With rev-vdW-DF2, we obtain for solid Fe(C6H6O)(CO)3 (C6H6O has SMILES C=c1ccoc1=C) (molecular crystal, SG P2/c, 4 f.u./primitive cell) a mean Fe-C bond length of 1.963 Å, a shortest intermolecular O-H contact of 2.30 Å, a shortest intermolecular C-C contact of 3.35 Å, a shortest intermolecular C-H contact of 2.85 Å and a shortest intermolecular Fe-O contact of 3.98 Å.